Calculated properties

We ran transition-state theory on RPBE//r2SCAN+rVV10 on the etch step (*N)SiF3 + HF(g) + NH3(g) → *NH + NH3(g) + SiF4(g) (HF breaking the last Si-N back bond, with NH3 as the proton's relay; once the site has reacted with 2 HF; the site also has a dative bond to *NH2) on amorphous Si3N4 with NH2 and NH surface densities of 4.3 and 4.3 nm⁻² (initial coordination shell of Si: three F at 1.61, 1.61 and 1.63 Å, two N at 1.73 and 2.15 Å, rupture of the 1.73 Å bond, supercell area 1.16 nm²) (remark: r2SCAN+rVV10 missed its lab check on barriers; a higher saddle may lie on the way; its edge-sharing tetrahedra may be unusually reactive; one patch of a glass that a learned potential made; one site of one small amorphous model; the surface is metastable, as it has a lower form) and found that its log10 of the rate constant in s⁻¹ for reaction from the adsorbed state at 25 °C is -4.8, its log10 of the rate constant in s⁻¹ for reaction from the adsorbed state at 250 °C is 2.3 and its log10 of the rate constant in s⁻¹ for reaction from the adsorbed state at 600 °C is 6.0.
We ran DFT (PBEsol) on the band of the antisymmetric deformation of GeH3 bonded to Ge (2 modes per cell) at the reacting site before the step GeH3* → GeH* + H2(g) (at the two atoms of one dimer (Ge-GeH3 and Ge-H)) on otherwise H-covered Si(001)-2×1 (2.4 nm² cell) (remark: not checked against measurements) and found that its out-of-plane IR intensity per cell is 0.7 km/mol.
We ran r2SCAN+rVV10 on AlMe3 adsorbed on amorphous SiO2 with 2.1 OSiMe3 and 2.1 OH per nm² (adsorbed as the whole molecule, 0.69 per square nanometre) (remark: not checked against measurements; distant slab atoms move, so it may depend on the cell's size; one small patch, and a learned potential made the glass; counts from the monomer, though the vapour can be largely dimers; the surface is metastable, as it has a lower form) and found that its adsorption energy (negative if bound) is -1.13 eV.
When the reaction C2* → 2 C* on Sc/Si-terminated ScSi(010) (axes c < a < b) is calculated with rev-vdW-DF2 (remark: not checked against measurements), the reaction energy at infinite separation of the adsorbed species is 1.30 eV.
When the reaction O-H* + Mo(C6H6)2 → O-Mo(C6H6)(C6H6·H)* on amorphous Ta2O5 surface with an OH density of 4.7 nm⁻² (supercell area 1.27 nm², p_gas = 10 Pa) is calculated with transition-state theory on r2SCAN+rVV10 (remark: this method missed its lab check on sticking probabilities; a lower path may exist; a structure isn't fully relaxed; one patch of a glass that a learned potential made; the slab has a lower form), the log10 of forward reaction events per site per second at 250 °C, disregarding the reverse reaction is -1.4.
We ran HSE06 on r2SCAN geometries on InGaZnO4 in the R3m structure with 25% Ta occupancy of the Ga positions (dopant density 3.1×10²¹ cm⁻³) (crystal with separate Ga and Zn layers, neutral dopants in a periodic supercell, undoped r2SCAN lattice parameters, without SOC) (remark: not checked against measurements; dopant states pin the Fermi level, so the carrier count is an estimate) and found that its mean energy of the third-lowest majority-spin Ta d level in the conduction band (above the valence band edge) is 5.84 eV, its bottom of the third-lowest majority-spin Ta d level in the conduction band (above the valence band edge) is 5.52 eV, its top of the third-lowest majority-spin Ta d level in the conduction band (above the valence band edge) is 6.17 eV, its filling of the third-lowest majority-spin Ta d level in the conduction band is 0.0 % and its share on Ta of the third-lowest majority-spin Ta d level in the conduction band is 57 %.
We ran RPBE//rev-vdW-DF2 on the reaction cymene* → cyclo[C(C(CH3)2)CHCHC(CH3)CHCH]* + H* on Ru(10-11) (cymene: p-cymene) (remark: not checked against measurements) and found that its reaction energy at infinite separation of the adsorbed species is -0.27 eV.
When Ge-doped antipolar orthorhombic Pbca HfO2 with 18.8% of the cation sites occupied by Ge (relaxed lattice parameters and positions (zero stress), one Hf26Ge6O64 SQS, no configurational averaging) is calculated with r2SCAN+rVV10 (remark: not checked against measurements), the smallest pseudocubic lattice constant is 4.959 angstrom, the length of the middle pseudocubic axis is 5.023 angstrom and the pseudocubic long-axis length is 5.166 angstrom.
When the reaction O(surface) + 2 HCl(g) → 2 Cl(surface) + H2O(g) on chlorine-modified Y2O3(111) (bixbyite, bare starting surface, 0.5 substitutions/nm², each replacing one O with 2 Cl) (periodic surface cell, 1.94 nm² in area) is calculated with RPBE//r2SCAN+rVV10 (remark: not checked against measurements), the mean energy change of the reaction on going from zero to this coverage is -3.00 eV.
When the complexation reaction [Co(H2O)6]³⁺ + C2H6O7P2²⁻ = [Co(C2H6O7P2)(H2O)4]⁺ + 2 H2O in water (ligand, in any protonation state: 1-hydroxyethane-1,1-diphosphonate) is calculated with ωB97M-V/SMD//B3LYP-D4 with 12 explicit outer waters (remark: this method missed its lab check; the method's mean absolute error on like measurements is 1.8 log units), the log stability constant (log₁₀ K) at 25 °C is 7.3 and the standard reaction free energy ΔG° at 25 °C is -41.8 kJ mol⁻¹.
When the gas-phase dissociative ionization e⁻ + TaFCl2 → TaCl2 + F⁺ + 2 e⁻ is calculated with r2SCAN-D4//ωB97X-D3(BJ) (remark: not checked against measurements; a ground state's spin is unsure), the thermochemical onset at 0 K is 24.01 eV.
We ran LAK + defect scattering theory on Al vacancy in Al3Nb (I4/mmm) (the 4d Al site, D022 structure) (remark: not checked against measurements; only the initial slope, as a whole at.% may add far less; may not be converged with the cell's size) and found that its direction-averaged residual resistivity per atomic percent in the dilute limit is 155 μΩ cm per at.%.
When a t-HfO2 (100) slab in vacuum (P42/nmc, 8 cation layers) (top and bottom surfaces each with 1 additional O bonded as peroxide per 37 Å² in-plane cell, indices in the 3.6 × 3.6 × 5.2 Å basis) is calculated with r2SCAN+rVV10 (remark: not checked against measurements; it may have no barrier to the lower form; only metastable), the surface stress fxx (x along the 5.16 Å cell edge, tensile > 0) is -0.04 N/m, the in-plane surface stress normal to the 5.16 Å lattice vector (positive = tensile) is 5.48 N/m and the unsigned shear surface stress along the cell's 5.16 Å side is 0.06 N/m.
We ran RPBE//rev-vdW-DF2 on IrI adsorbed on Al/Ir-terminated IrAl(110) (remark: the same calculation in rev-vdW-DF2 missed its lab check) and found that its E_form (ref. Ir(s), HI(g), H2(g)) is -0.13 eV.
We ran PBE0-D3(BJ)//ωB97X-D3(BJ) on the process POF3(g) + e⁻ → PF3(g) + O⁺(g) + 2e⁻ (remark: not checked against measurements) and found that its thermochemical onset at 0 K is 19.31 eV.
When a missing Al atom in HfAl3 (I4/mmm) (2b sublattice of Al, Strukturbericht D0_22) is calculated with DFT (r2SCAN), the Ω_rel (supercell size: 256 sites) is -2.3 Å^3 and the separation between the vacancy center and the closest hafnium atom is 2.74 angstrom.
We ran r2SCAN ΔSCF on vanadium (V, which isn't a vacancy) on Zr's site in monoclinic ZrO2 (P21/c) (charge +1, atom: O with 1 V at 1.73 Å and 2 Zr at 2.33 to 2.34 Å, 1.7 Å from the defect) (remark: such values missed their lab check) and found that its O 1s BE shift referenced to the same crystallographic site in the pristine host is 0.96 eV, its O 1s XPS chemical shift vs. the mean of all oxygen sites in the defect-free crystal is 0.73 eV, its initial-state contribution to the O 1s core-level shift relative to the same site in the perfect crystal is 1.55 eV and its screening contribution to the O 1s binding-energy shift with respect to the corresponding site in the pristine crystal is -0.59 eV.
We ran HSE06 (partly with r2SCAN force constants) + T-matrix and Boltzmann transport on a H interstitial defect in cubic diamond (C) (N_defect = 1e20 cm^-3, charge state -1, free-carrier scattering omitted) (remark: the same calculation in r2SCAN missed its lab check on dopants that give free carriers; from a small supercell, whose images affect the defect strongly) and found that its mean phonon-defect scattering rate τ⁻¹ at a frequency of 4 THz is 0.15 ns⁻¹, its mean phonon-defect scattering rate τ⁻¹ at a frequency of 6 THz is 0.83 ns⁻¹, its mean phonon-defect scattering rate τ⁻¹ at a frequency of 8 THz is 3.0 ns⁻¹, its mean phonon-defect scattering rate τ⁻¹ at a frequency of 12 THz is 24 ns⁻¹, its mean phonon-defect scattering rate τ⁻¹ at a frequency of 16 THz is 94 ns⁻¹ and its mean phonon-defect scattering rate τ⁻¹ at a frequency of 24 THz is 59 ns⁻¹.
When gaseous NH2⁺ (triplet, cation of: amino radical) is calculated with ωB97X-D3(BJ), the zero-point energy is 0.460 eV.
We ran dielectric-dependent range-separated hybrid r2SCAN on Ti on Mo's site beside O on S's site in free-standing monolayer 2H-MoS2 (remark: such values missed their lab check) and found that its (−1/−2) thermodynamic transition level above the valence band edge is 2.27 eV, its (−1/−2) thermodynamic transition level below the conduction band edge is 0.48 eV and its vacuum-referenced (-1/-2) charge transition level is -4.39 eV.
We ran DFT (PBEsol) on a-Ru80B20 (melt-and-quench method) (remark: a learned potential made the glass) and found that its typical B–B nearest-neighbor distance is 3.04 angstrom, its representative nearest-Ru distance for B atoms is 2.11 angstrom and its typical Ru–Ru nearest-neighbor distance is 2.53 angstrom.
We ran r2SCAN on r2SCAN+rVV10 geometries on the reaction Si-Si + HF → Si-F + H-Si of one molecule with one Si-Si bond in non-crystalline SiOₓ of composition x = 1.75 (Si40O70 cell) (at one representative 2.32 Å bond, attacked Si coordinated to 3 O and 1 Si, leaving Si coordinated to 3 O and 1 Si at 104°, 114° and 115° to that bond) (remark: not checked against measurements; the glass is a bond-switching model) and found that its pre-reactive complex energy relative to the separated reactants (free molecule and empty glass) is -0.40 eV.
When the aqueous cleavage of the B-O bond of [B(OH)3-OSiH3]⁻ (a cluster model of borosilicate glass) by acid hydrolysis with H3O⁺ (dissociative mechanism, 3 additional explicit waters, etchant concentration 1 mol/L) is calculated with LC-ωPBE-D3(BJ)/SMD//B3LYP-D4 (remark: this method missed its lab check; the change with temperature is unreliable), the base-10 logarithm of the per-bond Eyring rate in s⁻¹ at 80 °C and an etchant concentration of 1 mol L⁻¹ is 8.0 and the base-10 logarithm of the per-bond Eyring rate in s⁻¹ at 160 °C and an etchant concentration of 1 mol L⁻¹ is 8.6.
We ran DFT (r2SCAN) on Re incorporated on the In sublattice in zinc-blende InP (zero net charge) and found that its isotropic on-site force constant of Re is 21.2 eV/Å².
When Na on B's site in zinc-blende BP (F-43m) is calculated with DD-RSH-CAM (remark: a charge may not be stable), the maximum stable charge state, q_max is 2 e and the minimum stable charge q_min is -2 e.
When F_O in amorphous In-Ga-Zn-O (In:Ga:Zn = 1:4:1) is calculated with DD-PBE0 (remark: a learned potential made the glass; not checked against measurements; some of its traps are shallow in r2SCAN, and may ionise in a larger cell), the std. dev. of the charge-state transition level ε(+1/-1) over sites is 0.22 eV.
When an isolated pair of neutral Se and Ta atoms (lowest electronic state found, head-on collision, by centre-of-mass energy) is calculated with scalar-relativistic ωB97M-V (remark: not checked against measurements), the r_min at 1000 eV is 0.672 angstrom and the r_min at 3000 eV is 0.4965 angstrom.
We ran DFT (r2SCAN) on a Ga atom (bonded to 4 O; 3.46 Å from the defect) at an O vacancy holding one H (charge +1; as H on metal; the missing O was bonded to 2 In and 1 Zn; nearest metals Zn at 2.1 Å, In at 2.1 Å, In at 2.1 Å, Ga at 3.0 Å and Zn at 3.5 Å) in melt-quenched amorphous InGaZnO4 (quench rate 3 K/ps) (remark: not checked against measurements; a learned potential made the glass; without the cell's charged background, about 0.2 eV higher per unit of positive charge; with the core hole its sign may differ) and found that its initial-state gallium 1s core-electron binding energy minus its mean value in the film without defects is 0.01 eV and its Ga 1s binding energy shift in the initial-state approximation, relative to the same atom without the defect is 0.24 eV.
We ran r2SCAN-D4//ωB97X-D3(BJ) on gaseous ZrCl(OH)2⁻ (singlet, anion of: chlorodihydroxozirconium) and found that its ΔE_elec(triplet − singlet) is 0.36 eV.
We ran optB88-vdW//rev-vdW-DF2 on EtCp adsorbed on Si-terminated CoSi2(111) (remark: the same calculation in rev-vdW-DF2 missed its lab check) and found that its formation energy (reference species: CH4(g), H2(g)) is 6.36 eV.
We ran scalar-relativistic PBE0 on an isolated system of one neutral krypton atom and one neutral palladium atom (lowest state found, referenced to the free atoms) (remark: not checked against measurements) and found that its energy relative to the separated atoms at R = 2.2 Å is 0.253 eV and its energy relative to the separated atoms at R = 2.4 Å is -0.107 eV.
When interstitial H near the interface of nitrided SiO2 on 4H-SiC(11-20) (5.5 Å into the amorphous SiO2 from interface 1, bonded to 1 O at charge +1, bonded to 1 Si at charge -1, Fermi level at the VBM of 4H-SiC, against H2 molecules) is calculated with DFT (r2SCAN) (remark: one site in one model; its depth differs with its charge; not checked against measurements), the formation energy (q = +1) is 0.18 eV and the formation energy (q = -1) is 3.06 eV.